Calculated properties

| crystal | symmetry | case | method | result |
|---|---|---|---|---|
| (010) monoclinic wolframite ScNbO₄ surface | - | - | HSE06, as a correction to r²SCAN | electron affinity χ calculated with HSE06 2.83 eV; ionization energy of the lowest-energy surface (HSE06) 8.03 eV |
| (211) La₂Zr₂O₇ pyrochlore surface | - | - | HSE06, as a correction to r²SCAN | electron affinity χ calculated with HSE06 0.71 eV; HSE06 ionization potential 6.37 eV |
| (011) monazite-type LaAsO₄ surface | P2₁/c | - | HSE06, as a correction to r²SCAN | electron affinity χ calculated with HSE06 2.06 eV; HSE06 ionization potential 8.47 eV |
| AcO(NO3) | P-62c | (10-12) surface | HSE06, as a correction to r²SCAN | electron affinity χ calculated with HSE06 3.34 eV |